First-principles data

ordered TiGe1.5Si0.5 [#20], interstitial argon; r2SCAN; M_tot(host cell + one Ar atom) − M_tot(host cell) 0.00 μB